Computed values

Ca2Ir2P (space group C2/c) | r²SCAN (remark: metallic, and in good metals electrons carry most of the heat) | Pugh ratio (K/G) 2.52 | longitudinal wave speed c$_{L}$ 4.30 km/s | transverse sound velocity 2.19 km/s | v$_{m}$ 2.46 km/s | Θ$_{D}$ 270 K | minimum lattice contribution to the thermal conductivity 0.66 W/mK
C$_{24}$H$_{24}$N$_{6}$O$_{8}$S$_{2}$Zn (space group P-1, #2) | r2SCAN+rVV10 | Pugh ratio (K/G) 2.31 | longitudinal wave speed c$_{L}$ 4.96 km/s | transverse sound velocity 2.60 km/s | v$_{m}$ 2.90 km/s | Θ$_{D}$ 416 K | minimum lattice contribution to the thermal conductivity 1.3 W/mK